Within r2SCAN+rVV10, Sr8IrAu2 (C2/m) is found to have a strontium 4d density of states at the Fermi energy per eV per strontium atom of 0.62, an iridium 5d density of states at the Fermi energy per eV per iridium atom of 0.13 and a gold 5d density of states at the Fermi energy per eV per gold atom of 0.027. rhombohedral Sr₂NiZn (R3m) was studied in r2SCAN+rVV10, where its strontium 4d density of states at the Fermi energy per eV per strontium atom equals 0.61, its nickel 3d density of states at the Fermi energy per eV per nickel atom equals 0.41 and its zinc 3d density of states at the Fermi energy per eV per zinc atom equals 0.009. Mg4Ag3Ga2 (C2/m) was studied in r²SCAN, where its silver 4d density of states at the Fermi energy per eV per silver atom equals 0.035, its gallium 4s density of states at the Fermi energy per eV per gallium atom equals 0.059 and its gallium 4p density of states at the Fermi energy per eV per gallium atom equals 0.49. tetragonal La₂Pd₄GaSn₃ (P-4m2) was studied in r²SCAN, where its lanthanum 5d density of states at the Fermi energy per eV per lanthanum atom equals 0.91, its lanthanum 4f density of states at the Fermi energy per eV per lanthanum atom equals 0.090, its palladium 4d density of states at the Fermi energy per eV per palladium atom equals 0.26, its gallium 4s density of states at the Fermi energy per eV per gallium atom equals 0.037, its gallium 4p density of states at the Fermi energy per eV per gallium atom equals 0.52 and its tin 5s density of states at the Fermi energy per eV per tin atom equals 0.036. monoclinic Ba₃Ag₂In₄ (C2/m) was studied in r²SCAN, where its barium 5d density of states at the Fermi energy per eV per barium atom equals 0.60, its silver 4d density of states at the Fermi energy per eV per silver atom equals 0.054, its indium 5s density of states at the Fermi energy per eV per indium atom equals 0.052 and its indium 5p density of states at the Fermi energy per eV per indium atom equals 0.85. monoclinic TaVP₄ (Cm) was studied in r²SCAN, where its tantalum 5d density of states at the Fermi energy per eV per tantalum atom equals 0.075, its vanadium 3d density of states at the Fermi energy per eV per vanadium atom equals 0.14 and its phosphorus 3p density of states at the Fermi energy per eV per phosphorus atom equals 0.027. Sr3Pd6Al2 (Im-3m) was studied in r²SCAN, where its strontium 4d density of states at the Fermi energy per eV per strontium atom equals 0.44, its palladium 4d density of states at the Fermi energy per eV per palladium atom equals 0.17 and its aluminum 3p density of states at the Fermi energy per eV per aluminum atom equals 0.48. orthorhombic BaSn₃Sb₄ (Pnma) was studied in r2SCAN+rVV10, where its barium 5d density of states at the Fermi energy per eV per barium atom equals 0.026, its tin 5s density of states at the Fermi energy per eV per tin atom equals 0.009, its tin 5p density of states at the Fermi energy per eV per tin atom equals 0.015, its antimony 5s density of states at the Fermi energy per eV per antimony atom equals 0.005 and its antimony 5p density of states at the Fermi energy per eV per antimony atom equals 0.027. Within r²SCAN, RbLiAmO3 (Cmcm) is found to have an americium 6d density of states at the Fermi energy per eV per americium atom of 0.045, an americium 5f density of states at the Fermi energy per eV per americium atom of 1.16 and an oxygen 2p density of states at the Fermi energy per eV per oxygen atom of 0.11. Within r²SCAN, cubic MgPt₂Al (Fm-3m) is found to have a platinum 5d density of states at the Fermi energy per eV per platinum atom of 0.34 and an aluminum 3p density of states at the Fermi energy per eV per aluminum atom of 0.38. Within r²SCAN, monoclinic Tm₃Co₂Ge₄ (C2/m) is found to have a thulium 5d density of states at the Fermi energy per eV per thulium atom of 0.53, a cobalt 3d density of states at the Fermi energy per eV per cobalt atom of 0.76, a germanium 4s density of states at the Fermi energy per eV per germanium atom of 0.020 and a germanium 4p density of states at the Fermi energy per eV per germanium atom of 0.19. tetragonal Sc₂MgAu (P4/mmm) was studied in r²SCAN, where its scandium 3d density of states at the Fermi energy per eV per scandium atom equals 1.12 and its gold 5d density of states at the Fermi energy per eV per gold atom equals 0.089. Within r²SCAN, monoclinic Pt₂Ag₄Au₅ (C2/m) is found to have a platinum 5d density of states at the Fermi energy per eV per platinum atom of 0.66, a silver 4d density of states at the Fermi energy per eV per silver atom of 0.044 and a gold 5d density of states at the Fermi energy per eV per gold atom of 0.086. rhombohedral Hf₂V₃Mo (R-3m) was studied in r²SCAN, where its hafnium 5d density of states at the Fermi energy per eV per hafnium atom equals 1.05, its vanadium 3d density of states at the Fermi energy per eV per vanadium atom equals 1.39 and its molybdenum 4d density of states at the Fermi energy per eV per molybdenum atom equals 0.30. tetragonal CaAu₄Zn₂ (I4/mmm) was studied in r²SCAN, where its calcium 3d density of states at the Fermi energy per eV per calcium atom equals 0.33, its gold 5d density of states at the Fermi energy per eV per gold atom equals 0.053 and its zinc 3d density of states at the Fermi energy per eV per zinc atom equals 0.006. TiV (Pm) was studied in r²SCAN, where its titanium 3d density of states at the Fermi energy per eV per titanium atom equals 0.94 and its vanadium 3d density of states at the Fermi energy per eV per vanadium atom equals 0.59. ZrPdIn2 (Cmcm) was studied in r²SCAN, where its zirconium 4d density of states at the Fermi energy per eV per zirconium atom equals 1.47, its palladium 4d density of states at the Fermi energy per eV per palladium atom equals 0.31, its indium 5s density of states at the Fermi energy per eV per indium atom equals 0.052 and its indium 5p density of states at the Fermi energy per eV per indium atom equals 0.22. V3Mn2 (P4/mmm) was studied in r²SCAN, where its vanadium 3d density of states at the Fermi energy per eV per vanadium atom equals 0.61 and its manganese 3d density of states at the Fermi energy per eV per manganese atom equals 0.27. Within r²SCAN, orthorhombic YSc₂Ni (Pnma) is found to have an yttrium 4d density of states at the Fermi energy per eV per yttrium atom of 0.67, a scandium 3d density of states at the Fermi energy per eV per scandium atom of 0.67 and a nickel 3d density of states at the Fermi energy per eV per nickel atom of 0.18. Within r²SCAN, tetragonal TiPd₈ (I4/mmm) is found to have a titanium 3d density of states at the Fermi energy per eV per titanium atom of 0.41 and a palladium 4d density of states at the Fermi energy per eV per palladium atom of 0.86. body-centered cubic Pt was studied in r²SCAN, where its platinum 5d density of states at the Fermi energy per eV per platinum atom equals 0.78. tetragonal ordered LaCoSn₀.₅Si₀.₅ (P4mm) was studied in r²SCAN, where its lanthanum 5d density of states at the Fermi energy per eV per lanthanum atom equals 0.49, its lanthanum 4f density of states at the Fermi energy per eV per lanthanum atom equals 0.075, its cobalt 3d density of states at the Fermi energy per eV per cobalt atom equals 0.67, its tin 5s density of states at the Fermi energy per eV per tin atom equals 0.009, its tin 5p density of states at the Fermi energy per eV per tin atom equals 0.27 and its silicon 3p density of states at the Fermi energy per eV per silicon atom equals 0.32. cubic YMnNi₄ (F-43m) was studied in r²SCAN, where its yttrium 4d density of states at the Fermi energy per eV per yttrium atom equals 0.40, its manganese 3d density of states at the Fermi energy per eV per manganese atom equals 0.24 and its nickel 3d density of states at the Fermi energy per eV per nickel atom equals 0.87. Within r²SCAN, cubic ordered Ba₀.₅Ca₀.₅Rh₂ (F-43m) is found to have a barium 5d density of states at the Fermi energy per eV per barium atom of 0.18, a calcium 3d density of states at the Fermi energy per eV per calcium atom of 0.098 and a rhodium 4d density of states at the Fermi energy per eV per rhodium atom of 1.05.